Calculations on lanthanum on the calcium site (La_Ca) in Ca1 Co5 in P6/mmm (1 out of 6) with r2SCAN yield a density of states within about 0.4 eV of the Fermi level of 0.782 states/eV per atom, a spin polarisation near the Fermi level of -69.10 % and a largest spin moment on one atom of 1.929 μB.